DFT results

With DFT (LDA), we obtain for Cs2S (Fm-3m) a static permittivity of 6.9.